{"formula": "OH-terminated m-HfO2(001) (7.6 bridging OH nm⁻²)", "case": "B atom (bonded to 3 F, and to O of the surface) of intact adsorbed BF3, surface concentration Γ = 0.95 nm⁻²", "xc": "PBEsol ΔSCF on r²SCAN+rVV10 geometries", "remark": "its lab check passed, but had no case like this", "core-level B 1s binding energy (from the vacuum level of the adsorbate-free surface, calibrated to one measured line) [eV]": 199.18}
{"formula": "a-Si2N2O whose surface holds 1.7 NH2, 3.4 OH and 3.4 NH per nm²", "case": "B atom (bonded to 3 Cl, and to O of the surface) of intact adsorbed BCl3, surface concentration Γ = 0.85 nm⁻²", "xc": "PBEsol ΔSCF on r²SCAN+rVV10 geometries", "remark": "its lab check passed, but had no case like this; one small patch, and a learned potential made the glass; the surface is metastable, as it has a lower form; a bond of the surface opens", "core-level B 1s binding energy (from the vacuum level of the adsorbate-free surface, calibrated to one measured line) [eV]": 197.17}